Relaxed structures from a DFT study of interstitial O near the interface of Hf0.5Zr0.5O2/SiO2 on Si(001)

They can include metastable forms and reference structures, such as a clean host or a free molecule. Learned potentials proposed many of the starting structures, and made any amorphous part.

A periodic cell (H4Hf17O131Si122Zr16), relaxed in r2SCAN:
290
Lattice="10.8885 0 0 0 10.8885 0 1.0861 -0.355 38.0228" pbc="T T T"
O 2.854 2.733 0.144
O 8.319 8.115 0.198
Si 4.032 3.86 0.289
Si 9.462 9.272 0.262
Si 1.593 1.735 0.42
Si 2.007 7.053 0.382
Si 4.107 9.392 0.419
Si 7.203 6.973 0.499
Si 7.511 1.802 0.572
Si 9.184 3.582 0.604
Si 0.244 8.153 1.544
Si 2.83 0.056 1.616
Si 8.488 0.024 1.716
Si 5.676 2.787 1.655
Si 3.032 5.467 1.726
Si 5.636 8.199 1.745
Si 8.313 5.388 1.799
Si 0.104 2.769 1.855
Si 4.274 1.383 2.978
Si 9.789 6.799 3
Si 1.533 9.536 3.002
Si 7.038 9.578 3.049
Si 1.563 4.162 3.074
Si 4.347 6.809 3.133
Si 9.787 1.299 3.197
Si 6.93 4.108 3.162
Si 5.633 0.032 4.387
Si 2.932 2.744 4.38
Si 8.352 2.711 4.445
Si 0.218 5.495 4.444
Si 2.916 8.194 4.391
Si 8.408 8.171 4.372
Si 5.65 5.473 4.539
Si 0.261 10.842 4.497
Si 1.611 1.378 5.794
Si 6.984 1.368 5.788
Si 4.255 4.086 5.807
Si 9.737 4.097 5.78
Si 7.062 6.842 5.81
Si 1.572 6.851 5.788
Si 4.289 9.548 5.768
Si 9.738 9.503 5.8
Si 8.365 0.002 7.12
Si 0.218 2.734 7.138
Si 5.64 2.736 7.145
Si 2.913 5.477 7.141
Si 5.666 8.197 7.144
Si 2.956 0.024 7.166
Si 8.397 5.456 7.17
Si 0.209 8.165 7.17
Si 4.318 1.386 8.533
Si 9.721 1.366 8.483
Si 1.565 4.121 8.502
Si 7.004 4.088 8.506
Si 4.299 6.814 8.499
Si 9.748 6.813 8.546
Si 1.574 9.535 8.506
Si 7.031 9.552 8.514
Si 11.061 -0.014 9.839
Si 2.959 2.79 9.848
Si 5.698 0.032 9.88
Si 8.353 2.713 9.861
Si 11.101 5.449 9.897
Si 5.653 5.452 9.871
Si 2.955 8.185 9.864
Si 8.372 8.183 9.889
Si 1.565 1.386 11.087
Si 9.687 4.088 11.21
Si 1.59 6.828 11.229
Si 6.993 6.82 11.235
Si 4.356 9.542 11.208
Si 7.033 1.367 11.299
Si 4.323 4.111 11.285
Si 9.711 9.544 11.279
Si 2.969 0.09 12.416
Si 11.066 2.661 12.451
Si 2.97 5.522 12.617
Si 8.34 5.463 12.591
Si 5.683 8.19 12.642
Si 11.116 8.182 12.592
Si 8.336 -0.03 12.711
Si 5.684 2.736 12.673
Si 1.538 4.047 13.726
Si 1.671 9.616 13.768
Si 4.286 1.315 13.943
Si 9.738 6.819 13.94
Si 9.79 1.332 13.951
Si 7.014 4.127 14.055
Si 4.256 6.929 14.06
Si 7.005 9.49 14.167
Si 2.637 2.525 15.081
Si 10.947 5.192 15.085
Si 0.566 0.196 15.191
Si 8.735 2.977 15.213
Si 3.282 8.779 15.242
Si 5.848 5.78 15.332
Si 5.099 10.406 15.258
Si 8.247 7.853 15.465
O 1.576 1.405 15.63
O 9.855 4.094 15.697
O 7.066 6.773 15.781
H 0.855 5.825 16.16
O 3.086 3.335 16.418
O 8.191 2.207 16.55
O 11.214 10.265 16.596
H 5.375 -0.046 16.658
O 5.095 5.454 16.742
O 2.495 8.655 16.709
O 8.926 8.113 16.946
Si 1.295 9.371 17.564
O 6.526 3.649 17.891
Si 7.877 2.769 18.036
Si 2.617 3.389 17.966
O 10.049 5.927 17.98
O 1.095 3.994 18.077
Si 5.324 4.699 18.145
Si 9.791 7.516 18.192
O 11.227 8.26 18.247
O 9.262 3.488 18.528
O 2.684 1.904 18.577
Si 10.533 4.519 18.644
O 3.852 4.21 18.656
O 1.988 10.263 18.723
O 7.416 1.589 19.013
O 5.924 5.637 19.323
Si 2.096 0.768 19.548
O 8.983 7.732 19.613
O 0.598 1.272 19.942
O 6.662 10.138 19.98
O 10.776 4.791 20.215
Si 7.531 0.605 20.275
O 9.129 0.3 20.407
Si 6.419 5.26 20.822
O 2.976 0.609 20.889
O 7.878 4.616 21.041
Si 10.389 1.032 21.074
Si 9.239 8.031 21.193
Hf 6.051 8.865 21.33
O 10.475 8.958 21.429
O 5.373 4.186 21.482
O 6.423 6.731 21.529
O 7.111 1.245 21.686
O 3.361 5.778 21.666
Zr 9.753 4.52 21.822
O 10.058 2.434 21.91
O 4.207 8.272 21.909
O 7.93 8.655 22.038
O 9.382 6.657 22.104
O 1.63 7.668 22.095
O 2.927 3.174 22.166
Si 3.968 4.386 22.224
O 10.961 0.263 22.386
Si 3.101 7.193 22.377
O 5.461 10.311 22.617
Hf 3.172 1.088 22.799
Zr 0.76 9.186 23.037
O 11.323 4.825 23.171
O 2.623 9.99 23.246
Zr 7.625 6.715 23.385
Hf 6.619 0.908 23.589
O 4.922 1.971 23.627
O 1.585 1.88 23.675
O 6.483 5.086 23.845
Hf 10.404 1.621 23.936
O 3.87 4.628 23.879
O 8.382 2.14 23.976
O 8.876 4.945 23.965
O 3.371 7.221 24.055
O 5.904 7.667 24.11
Hf 1.883 3.857 24.189
Zr 4.457 9.238 24.152
O 9.718 -0.192 24.735
O 11.502 7.855 24.652
O 11.209 -0.2 24.828
Zr 10.445 6.051 24.793
O 8.749 7.508 24.881
O 6.272 10.196 24.944
Hf 5.051 5.97 25.025
O 3.692 0.355 25.105
Zr 7.517 3.688 25.067
O 11 3.091 25.282
O 1.412 5.495 25.501
O 6.607 1.713 25.599
Zr 4.563 2.22 25.804
O 2.708 3.025 25.924
O 5.582 4.061 25.955
Hf 2.155 7.34 26.058
O 3.69 8.781 26.055
O 6.722 6.271 26.372
O 3.776 6.074 26.559
O 9.808 6.006 26.677
O 8.595 9.696 26.801
Hf 8.307 7.57 26.89
O 1.24 9.118 26.94
Hf 10.495 10.467 26.867
Zr 6.788 10.624 26.854
O 1.484 0.811 27.016
O 7.999 3.758 26.987
Zr 3.019 10.476 26.976
O 9.946 1.494 27.11
Hf 0.925 2.741 27.187
O 4.735 0.846 27.404
O 6.404 8.779 27.618
Zr 6.495 4.916 27.954
O 1.891 6.869 28.096
O 9.963 7.881 28.173
O 7.292 1.138 28.259
O 10.399 3.924 28.272
O 2.247 3.744 28.386
Hf 8.876 2.516 28.469
O 4.907 3.611 28.453
Zr 3.343 5.463 28.547
O 8.023 6.162 28.626
Hf 9.962 5.851 28.865
O 5.201 6.374 28.937
O 10.609 10.341 28.916
O 2.786 9.683 28.953
Zr 11.713 8.501 29.059
Zr 5.612 1.866 29.287
O 0.875 1.882 29.471
O 7.288 3.469 29.488
Hf 5.742 8.313 29.471
O 5.408 10.471 29.748
O 3.714 1.493 29.954
O 11.111 6.903 30.227
Hf 2.339 2.95 30.289
O 9.23 1.873 30.364
O 2.903 5.081 30.445
O 7.367 8.203 30.444
Hf 3.598 10.358 30.602
Zr 10.871 0.488 30.677
O 9.542 4.677 30.82
O 4.394 8.464 30.983
O 0.888 9.365 30.977
O 5.827 2.514 31.336
Zr 7.909 3.247 31.502
O 1.964 0.861 31.692
O 1.04 3.691 31.741
Si 7.704 8.415 32.01
Si 10.567 4.51 32.05
O 3.483 3.358 32.163
O 7.071 4.962 32.161
Hf 11.159 7.86 32.232
O 9.168 7.857 32.27
O 9.876 0.129 32.407
O 2.388 7.214 32.35
O 7.465 9.965 32.379
Si 4.82 2.597 32.616
Zr 2.506 5.178 32.561
O 7.776 1.711 32.743
O 11.208 5.816 32.738
O 3.207 9.839 32.785
O 6.502 7.613 32.85
Si 8.391 0.252 33.028
O 4.268 1.112 33.001
O 4.73 5.959 33.05
Hf 4.052 7.958 33.047
Si 2.751 0.477 33.085
O 9.748 3.594 33.153
Si 6.377 5.962 33.189
O 5.43 3.329 33.941
O 11.191 8.723 34.019
O 1.924 0.781 34.404
O 2.432 5.215 34.524
O 8.224 0.059 34.647
O 7.184 5.848 34.601
Si 9.974 3.439 34.814
O 3.406 7.635 34.909
O 11.501 2.886 35.153
O 8.783 2.505 35.342
O 9.255 7.471 35.331
O 3.475 2.555 35.419
O 9.629 4.912 35.372
Si 1.949 1.96 35.529
Si 5.102 2.813 35.47
Si 2.438 6.475 35.541
Si 10.749 8.148 35.452
O 6.185 1.585 35.623
Si 8.484 6.065 35.565
Si 7.795 1.247 35.655
O 11.817 6.993 35.83
O 5.432 3.826 36.707
O 10.801 9.239 36.687
O 1.861 1.275 36.996
O 2.871 5.903 37.001
O 7.865 6.001 37.066
O 8.149 0.791 37.154
H 5.841 9.608 37.231
H 10.757 3.65 37.298
O 4.111 7.9 37.967

A periodic cell (H4Hf17O131Si122Zr16), relaxed in r2SCAN:
290
Lattice="10.8885 0 0 0 10.8885 0 1.0861 -0.355 38.0228" pbc="T T T"
O 2.847 2.733 0.143
O 8.313 8.111 0.202
Si 4.031 3.855 0.28
Si 9.459 9.265 0.274
Si 1.591 1.73 0.425
Si 2.009 7.051 0.387
Si 4.104 9.393 0.419
Si 7.2 6.964 0.497
Si 7.511 1.794 0.574
Si 9.181 3.577 0.603
Si 0.242 8.147 1.548
Si 2.828 0.055 1.619
Si 5.672 2.783 1.65
Si 8.486 0.02 1.722
Si 3.034 5.463 1.724
Si 5.633 8.195 1.74
Si 8.31 5.383 1.799
Si 0.1 2.767 1.856
Si 4.27 1.384 2.978
Si 9.783 6.796 3.001
Si 1.528 9.534 3.001
Si 7.03 9.574 3.047
Si 1.559 4.162 3.071
Si 4.343 6.808 3.131
Si 9.783 1.299 3.199
Si 6.924 4.105 3.159
Si 5.627 0.031 4.384
Si 2.926 2.744 4.378
Si 8.345 2.71 4.443
Si 0.213 5.494 4.443
Si 2.911 8.193 4.388
Si 8.401 8.17 4.37
Si 5.645 5.472 4.536
Si 0.256 10.841 4.497
Si 1.603 1.379 5.791
Si 6.976 1.368 5.784
Si 4.246 4.089 5.803
Si 9.729 4.098 5.777
Si 7.054 6.843 5.807
Si 1.564 6.852 5.785
Si 4.281 9.549 5.765
Si 9.73 9.505 5.796
Si 8.357 0.004 7.116
Si 0.209 2.735 7.135
Si 5.63 2.737 7.139
Si 2.905 5.48 7.137
Si 5.657 8.198 7.14
Si 2.947 0.025 7.162
Si 8.389 5.457 7.166
Si 11.089 8.167 7.165
Si 4.307 1.389 8.527
Si 9.709 1.37 8.479
Si 1.554 4.125 8.495
Si 6.991 4.092 8.499
Si 4.288 6.819 8.496
Si 9.738 6.817 8.54
Si 1.562 9.539 8.501
Si 7.021 9.556 8.507
Si 11.049 -0.011 9.833
Si 2.947 2.795 9.84
Si 5.688 0.036 9.872
Si 8.337 2.717 9.854
Si 5.641 5.455 9.865
Si 11.089 5.453 9.89
Si 2.942 8.192 9.859
Si 8.36 8.187 9.882
Si 1.551 1.393 11.078
Si 9.669 4.097 11.2
Si 1.575 6.834 11.221
Si 6.981 6.827 11.228
Si 4.344 9.549 11.201
Si 7.017 1.372 11.293
Si 4.309 4.115 11.277
Si 9.696 9.549 11.272
Si 2.961 0.104 12.405
Si 11.042 2.667 12.435
Si 2.954 5.526 12.605
Si 8.327 5.474 12.587
Si 5.67 8.193 12.633
Si 11.099 8.186 12.584
Si 8.319 -0.025 12.702
Si 5.669 2.743 12.668
Si 1.509 4.057 13.705
Si 1.659 9.625 13.744
Si 4.267 1.329 13.944
Si 9.768 1.341 13.94
Si 9.721 6.831 13.942
Si 6.999 4.137 14.047
Si 4.243 6.928 14.047
Si 6.985 9.498 14.158
Si 2.605 2.542 15.065
Si 10.928 5.199 15.081
Si 0.549 0.203 15.163
Si 8.715 2.987 15.207
Si 3.266 8.779 15.213
Si 5.078 10.412 15.249
Si 5.831 5.784 15.33
Si 8.223 7.867 15.462
O 1.555 1.41 15.617
O 9.839 4.098 15.691
O 7.045 6.783 15.777
H 0.839 5.823 16.158
O 3.02 3.394 16.389
O 8.159 2.226 16.543
O 11.186 10.252 16.555
H 5.353 -0.052 16.652
O 5.084 5.452 16.743
O 2.469 8.636 16.673
O 8.891 8.137 16.947
Si 1.27 9.358 17.517
Si 2.562 3.422 17.94
O 6.482 3.635 17.917
Si 7.844 2.766 18.037
O 9.99 5.939 17.967
O 1.048 4.029 18.093
Si 5.289 4.699 18.15
Si 9.763 7.53 18.185
O 11.211 8.252 18.219
O 2.618 1.917 18.497
O 9.219 3.498 18.536
O 3.808 4.217 18.643
Si 10.479 4.544 18.656
O 1.965 10.261 18.665
O 7.403 1.558 18.988
O 5.877 5.639 19.333
Si 2.051 0.774 19.468
O 8.992 7.771 19.619
O 11.446 1.255 19.897
O 6.613 10.138 20.003
O 10.704 4.838 20.222
Si 7.49 0.607 20.279
O 9.087 0.303 20.44
O 2.98 0.629 20.779
Si 6.346 5.264 20.843
Si 10.358 1.064 21.054
O 7.803 4.626 21.074
Si 9.193 8.044 21.209
Hf 5.974 8.851 21.328
O 5.277 4.197 21.48
O 3.219 5.777 21.648
O 6.304 6.725 21.564
O 10.365 9.021 21.55
O 7.035 1.282 21.661
Zr 9.691 4.517 21.837
O 10.033 2.467 21.859
O 4.076 8.271 21.922
O 7.845 8.618 22.011
O 2.817 3.201 22.119
O 9.334 6.666 22.104
Si 3.873 4.405 22.212
O 1.492 7.719 22.202
O 10.984 0.333 22.367
Si 2.952 7.179 22.372
Hf 3.093 1.166 22.666
O 5.473 10.216 22.695
O 11.281 4.83 23.18
Zr 11.512 9.288 23.158
O 2.515 10.093 23.273
Zr 7.586 6.761 23.396
Hf 6.64 0.919 23.583
O 4.745 1.906 23.646
O 1.578 1.865 23.74
O 3.829 4.618 23.869
O 6.444 5.122 23.858
Hf 10.404 1.597 23.981
O 8.437 2.204 23.977
O 8.845 4.995 23.952
O 3.291 7.17 24.043
Zr 4.25 9.136 24.039
Hf 1.824 3.87 24.22
O 5.846 7.727 24.16
O 7.507 10.431 24.683
O 10.66 -0.201 24.81
Zr 10.428 6.089 24.779
O 11.477 7.902 24.757
O 8.74 7.522 24.874
Hf 5.019 5.996 25.04
Zr 7.528 3.739 25.068
O 3.796 0.232 25.223
O 5.215 10.639 25.191
O 11 3.081 25.317
O 6.581 1.859 25.529
O 1.379 5.492 25.503
Zr 4.559 2.342 25.796
O 2.689 3.05 25.941
O 5.561 4.123 25.994
Hf 2.114 7.315 26.134
O 3.605 8.756 26.051
O 6.727 6.302 26.375
Zr 6.996 -0.212 26.595
O 3.746 6.062 26.574
O 9.807 6.01 26.668
O 8.775 9.654 26.806
O 1.593 0.767 26.923
Hf 8.351 7.579 26.897
Hf 10.606 10.443 26.853
O 8.003 3.78 26.989
O 1.285 9.101 27.049
O 10.002 1.462 27.127
Hf 0.953 2.712 27.223
Zr 3.076 10.405 27.18
O 4.637 1.038 27.428
O 6.49 8.884 27.534
Zr 6.513 4.958 27.967
O 7.308 1.136 28.134
O 1.89 6.843 28.158
O 9.986 7.828 28.231
O 10.412 3.901 28.264
Hf 8.879 2.491 28.441
O 2.256 3.758 28.402
O 4.911 3.705 28.511
Zr 3.388 5.468 28.592
O 8.039 6.159 28.648
Hf 9.976 5.818 28.89
O 5.221 6.465 28.912
O 10.654 10.318 28.955
Zr 11.694 8.467 29.139
O 2.804 9.66 29.087
Zr 5.623 1.866 29.214
O 0.928 1.845 29.431
Hf 5.816 8.399 29.405
O 7.294 3.428 29.468
O 5.445 10.513 29.703
O 3.746 1.495 29.979
O 9.246 1.851 30.337
Hf 2.361 2.938 30.284
O 11.114 6.844 30.278
O 7.413 8.235 30.416
O 2.94 5.065 30.477
Zr 10.884 0.468 30.684
Hf 3.698 10.387 30.685
O 9.544 4.647 30.826
O 4.517 8.51 31.005
O 11.712 9.324 31.04
O 5.832 2.494 31.313
Zr 7.907 3.208 31.485
O 1.969 0.82 31.697
O 1.042 3.661 31.722
Si 7.712 8.393 31.998
Si 10.572 4.475 32.053
O 3.477 3.319 32.182
O 7.084 4.923 32.157
O 2.411 7.182 32.334
O 9.162 7.814 32.289
Hf 11.151 7.815 32.273
O 9.874 0.123 32.409
O 7.466 9.936 32.395
Si 4.829 2.559 32.593
Zr 2.513 5.144 32.577
O 7.765 1.682 32.737
O 11.22 5.765 32.769
O 6.512 7.574 32.82
O 3.204 9.799 32.806
O 4.274 1.055 32.943
Si 8.391 0.23 33.032
Hf 4.078 7.919 33.031
Si 2.743 0.439 33.096
O 4.746 5.92 33.055
O 9.757 3.553 33.152
Si 6.394 5.93 33.179
O 5.437 3.275 33.928
O 11.196 8.713 34.039
O 1.929 0.755 34.416
O 2.45 5.2 34.538
O 7.201 5.83 34.593
O 8.23 0.04 34.652
Si 9.977 3.415 34.812
O 3.433 7.618 34.902
O 11.506 2.864 35.153
O 8.784 2.486 35.346
O 9.273 7.449 35.345
O 3.481 2.524 35.412
O 9.637 4.89 35.368
Si 1.952 1.941 35.534
Si 5.107 2.785 35.463
Si 2.462 6.467 35.546
Si 10.762 8.135 35.471
O 6.188 1.558 35.634
Si 8.495 6.045 35.564
Si 7.8 1.226 35.661
O 11.842 6.988 35.842
O 5.432 3.809 36.694
O 10.807 9.229 36.701
O 1.86 1.262 37.002
O 2.891 5.895 37.007
O 7.871 5.984 37.064
O 8.156 0.772 37.16
H 5.836 9.609 37.23
H 10.755 3.644 37.297
O 4.102 7.907 37.971

A periodic cell (H4Hf17O131Si122Zr16), relaxed in r2SCAN:
290
Lattice="10.8885 0 0 0 10.8885 0 1.0861 -0.355 38.0228" pbc="T T T"
O 2.865 2.736 0.145
O 8.33 8.12 0.197
Si 4.044 3.863 0.29
Si 9.476 9.274 0.262
Si 1.607 1.735 0.421
Si 2.02 7.053 0.384
Si 4.117 9.393 0.413
Si 7.224 6.968 0.497
Si 7.529 1.807 0.567
Si 9.201 3.587 0.599
Si 0.256 8.156 1.543
Si 2.844 0.057 1.614
Si 5.69 2.79 1.65
Si 8.5 0.029 1.713
Si 3.045 5.47 1.727
Si 5.649 8.198 1.734
Si 8.331 5.39 1.802
Si 0.117 2.773 1.852
Si 4.286 1.388 2.975
Si 9.801 6.805 3.001
Si 1.544 9.54 2.999
Si 7.046 9.581 3.041
Si 1.573 4.167 3.072
Si 4.359 6.815 3.129
Si 9.797 1.306 3.193
Si 6.941 4.112 3.158
Si 5.643 0.036 4.382
Si 2.942 2.749 4.376
Si 8.362 2.716 4.441
Si 0.229 5.501 4.444
Si 2.926 8.2 4.387
Si 8.416 8.178 4.368
Si 0.271 -0.04 4.493
Si 5.66 5.478 4.534
Si 1.618 1.385 5.789
Si 6.992 1.374 5.782
Si 4.262 4.095 5.801
Si 9.744 4.104 5.776
Si 7.07 6.85 5.805
Si 1.581 6.859 5.785
Si 9.745 9.512 5.795
Si 4.296 9.556 5.764
Si 8.372 0.011 7.115
Si 0.224 2.742 7.133
Si 5.646 2.744 7.138
Si 2.922 5.486 7.136
Si 5.672 8.205 7.139
Si 2.962 0.032 7.161
Si 8.403 5.464 7.165
Si 0.215 8.174 7.164
Si 4.322 1.397 8.525
Si 9.725 1.377 8.479
Si 1.57 4.131 8.494
Si 7.006 4.099 8.499
Si 4.303 6.825 8.496
Si 9.752 6.825 8.539
Si 1.577 9.545 8.501
Si 7.036 9.563 8.507
Si 11.064 -0.005 9.834
Si 2.962 2.802 9.84
Si 5.701 0.043 9.87
Si 8.354 2.725 9.855
Si 5.656 5.463 9.866
Si 11.105 5.46 9.887
Si 2.957 8.197 9.86
Si 8.375 8.194 9.883
Si 1.567 1.399 11.078
Si 9.687 4.106 11.199
Si 1.589 6.839 11.223
Si 6.994 6.835 11.23
Si 4.359 9.557 11.2
Si 7.032 1.377 11.291
Si 4.322 4.124 11.278
Si 9.711 9.555 11.274
Si 2.973 0.106 12.407
Si 11.062 2.677 12.435
Si 2.968 5.535 12.611
Si 8.345 5.483 12.585
Si 5.683 8.205 12.636
Si 11.113 8.192 12.588
Si 8.332 -0.019 12.703
Si 5.683 2.748 12.664
Si 1.528 4.063 13.713
Si 1.671 9.63 13.752
Si 4.282 1.334 13.939
Si 9.784 1.35 13.932
Si 9.734 6.84 13.949
Si 7.016 4.142 14.036
Si 4.252 6.947 14.051
Si 7.002 9.504 14.165
Si 2.622 2.538 15.067
Si 10.941 5.204 15.083
Si 0.555 0.208 15.164
Si 8.729 2.99 15.202
Si 3.277 8.801 15.235
Si 5.848 5.791 15.308
Si 5.095 10.425 15.253
Si 8.237 7.872 15.478
O 1.569 1.41 15.617
O 9.849 4.104 15.691
O 7.058 6.785 15.778
H 0.848 5.832 16.161
O 3.049 3.367 16.399
O 8.176 2.213 16.53
O 11.182 10.268 16.559
H 5.371 -0.031 16.653
O 5.089 5.433 16.705
O 2.487 8.69 16.702
O 8.893 8.138 16.97
Si 1.269 9.394 17.54
Si 2.575 3.423 17.945
O 6.465 3.591 17.884
Si 7.849 2.758 18.02
O 10.013 5.954 17.985
O 1.054 4.023 18.061
Si 5.297 4.685 18.112
Si 9.776 7.543 18.208
O 11.218 8.274 18.23
O 2.645 1.937 18.549
O 9.212 3.519 18.507
O 3.812 4.245 18.631
Si 10.49 4.538 18.636
O 1.923 10.308 18.702
O 7.444 1.565 19.001
O 5.929 5.63 19.267
Si 2.046 0.811 19.524
O 9.017 7.779 19.651
O 11.454 1.348 19.944
O 6.677 10.128 19.965
O 10.725 4.788 20.208
Si 7.54 0.594 20.278
O 9.14 0.298 20.442
O 2.943 0.624 20.846
Si 6.343 5.245 20.788
Si 10.376 1.081 21.097
O 7.795 4.613 21.081
Si 9.186 8.04 21.25
Hf 5.991 8.837 21.267
O 5.237 4.206 21.395
O 6.311 6.708 21.503
O 3.22 5.835 21.618
O 10.333 9.027 21.635
O 7.105 1.248 21.675
Zr 9.705 4.518 21.82
O 9.986 2.453 21.946
O 4.142 8.292 21.944
O 7.825 8.601 22.038
O 2.772 3.236 22.122
Si 3.844 4.433 22.149
O 9.323 6.638 22.109
O 1.55 7.801 22.134
O 11.036 0.349 22.391
Si 2.996 7.237 22.377
O 5.456 10.257 22.564
Hf 3.103 1.149 22.744
O 11.267 4.881 23.153
Zr 0.695 9.3 23.157
Zr 7.532 6.64 23.341
O 4.827 1.926 23.4
O 2.608 10.072 23.373
Hf 6.491 0.9 23.539
O 1.568 1.907 23.773
O 3.808 4.681 23.798
O 6.402 5.025 23.837
Hf 10.407 1.624 24.012
O 8.807 4.866 23.951
O 8.355 1.963 24.105
O 3.276 7.229 24.055
O 5.836 7.6 24.106
Zr 4.454 9.225 24.122
Hf 1.852 3.895 24.156
O 11.419 7.874 24.685
O 10.668 -0.17 24.842
Zr 10.364 6.037 24.762
O 8.665 7.44 24.829
O 6.279 10.144 24.868
Zr 7.415 3.611 25.042
Hf 4.974 5.937 25.025
O 3.812 0.391 25.291
O 10.959 3.169 25.291
O 1.338 5.529 25.493
O 6.387 1.723 25.575
O 2.691 3.218 25.889
O 5.514 4.078 25.97
Hf 2.096 7.344 25.995
O 3.749 8.691 26.046
Zr 4.448 2.244 26.261
O 6.668 6.236 26.373
O 8.605 9.685 26.55
O 1.53 0.887 26.648
O 3.694 6.048 26.578
O 9.764 6.031 26.673
Hf 8.245 7.55 26.837
Hf 10.413 10.406 26.848
Zr 6.749 10.623 26.763
O 7.963 3.696 26.947
O 1.239 9.18 26.903
Zr 3.074 10.351 26.963
O 10.031 1.486 27.122
Hf 0.944 2.869 27.171
O 4.949 0.497 27.566
O 2.567 1.406 27.589
O 6.507 8.761 27.662
Zr 6.442 4.818 27.907
O 1.787 6.941 28.069
O 7.432 1.035 28.222
O 4.995 3.149 28.203
O 10.392 3.966 28.23
O 9.894 7.953 28.151
Hf 8.899 2.497 28.45
O 2.248 3.898 28.422
Zr 3.219 5.646 28.588
O 7.971 6.109 28.591
Hf 9.912 5.883 28.834
O 5.189 6.289 28.916
O 10.643 10.396 28.929
O 2.797 9.593 28.971
Zr 11.659 8.55 29.072
Zr 5.732 1.612 29.36
O 0.889 1.947 29.497
O 7.277 3.41 29.472
Hf 5.799 8.235 29.489
O 5.487 10.382 29.918
O 3.771 1.419 30.001
O 11.07 6.933 30.208
Hf 2.421 2.943 30.268
O 9.243 1.875 30.357
O 3.016 5.074 30.49
O 7.399 8.109 30.491
Hf 3.601 10.287 30.618
Zr 10.903 0.529 30.699
O 9.553 4.668 30.793
O 4.395 8.359 30.96
O 0.89 9.368 30.992
O 5.841 2.501 31.347
Zr 7.916 3.247 31.487
O 1.993 0.833 31.708
O 1.077 3.691 31.689
Si 10.593 4.49 32.01
Si 7.73 8.385 32.049
O 3.485 3.311 32.189
O 7.096 4.964 32.158
Hf 11.181 7.846 32.243
O 9.19 7.83 32.325
O 9.903 0.147 32.416
O 2.397 7.192 32.365
O 7.507 9.948 32.367
Si 4.841 2.572 32.63
Zr 2.522 5.149 32.568
O 7.791 1.702 32.725
O 11.229 5.793 32.709
O 3.251 9.812 32.773
O 6.515 7.604 32.893
Si 8.412 0.249 33.023
O 4.307 1.088 33.041
Hf 4.078 7.921 33.049
Si 2.791 0.454 33.094
O 9.789 3.57 33.123
O 4.754 5.931 33.068
Si 6.399 5.942 33.206
O 5.451 3.324 33.945
O 11.218 8.716 34.024
O 1.961 0.744 34.416
O 2.444 5.2 34.531
O 8.232 0.054 34.641
O 7.215 5.819 34.61
Si 10.005 3.423 34.786
O 3.429 7.617 34.911
O 11.526 2.86 35.133
O 8.805 2.499 35.316
O 9.669 4.899 35.344
O 9.281 7.458 35.335
O 3.495 2.543 35.422
Si 1.973 1.938 35.526
Si 5.12 2.81 35.473
Si 2.456 6.462 35.546
Si 10.772 8.143 35.456
Si 7.816 1.247 35.649
O 6.207 1.587 35.631
Si 8.521 6.045 35.562
O 11.839 6.988 35.837
O 5.443 3.828 36.707
O 10.819 9.237 36.687
O 1.876 1.267 36.999
O 2.888 5.894 37.007
O 8.181 0.796 37.146
O 7.91 5.974 37.066
H 5.849 9.61 37.224
H 10.769 3.655 37.291
O 4.118 7.903 37.963
